Calculated properties

r2SCAN+SOC predicts that NbAl2 (space group P6422) has a volume of 16.8 Å³ per atom. optB88-vdW gives lanthanum tantalate (space group Pbca) (remark: doubtful: it includes the strain energy of another functional's geometry) a formation energy of -3.55 eV per atom. DFT-r2SCAN gives Ba2HfBiO6 (space group C2/m) a density of states within about 0.4 eV of the Fermi level of 0.197 states/eV per atom. PBEsol+D3 gives ZnIn3AsSe4 (space group P1) (P1 chemical order, 39% hetero-pairs) (remark: doubtful: it includes the strain energy of another functional's geometry) a formation energy of -0.46 eV per atom. mBEEF predicts that ordered Mg0.5Cd0.5Co (space group P4/mmm) (remark: not the ground state; doubtful) has a volume of 15.0 Å³ per atom. SevenNet-0 (machine-learned potential) predicts that Zr3S (space group P6322) (remark: doubtful: it relaxed to a cell whose proportions differ from the given one's by over 8%) has an elastic constant C11 of 34.35 GPa, an elastic constant C12 of 169.8 GPa, an elastic constant C13 of 94.60 GPa, an elastic constant C33 of 176.7 GPa and an elastic constant C44 of 30.67 GPa. DFT-HSE06 predicts that Hg2PoTe (space group P4/mmm) (remark: without LO-TO splitting) has a highest zone-center phonon frequency of 100 cm⁻¹. DFT-r2SCAN predicts that W8Pt (space group I4/mmm) (12 GPa) has a density of states within about 0.2 eV of the Fermi level of 0.723 states/eV per atom. r2SCAN+rVV10 predicts that molybdenum diselenide (space group P-6m2) (2 GPa) has a mean electron effective mass of 0.56 electron masses. As measured, MoSe2 (P63/mmc) has an electron mass of 0.8 m_e (monolayer). vdW-DF-cx gives C3H3IO2 (space group Cmce) (2 GPa) a mean electron effective mass of 1.90 electron masses. BLYP predicts that Pb3SnSe2Te2 (space group P4/mmm) (-0.75% axial strain in the [110] direction) has a calculated band gap of 0.20 eV. DFT-PBEsol predicts that GaAlAsSb (space group Pmc21) has a lowest optical phonon at the zone centre (negative if imaginary) of 43.53 cm⁻¹.